DFT results

According to PBEsol, AlWN2 (space group P3m1) has a ΔHf of -0.70 eV atom⁻¹.
At the PBE level, ZnTe (+3% uniaxial deformation along [111], cell otherwise fixed) shows an electron effective mass m* of 0.08 m_0. When unstrained ZnTe (F-43m) is measured, the electron mass is 0.124 m_e (conduction band edge).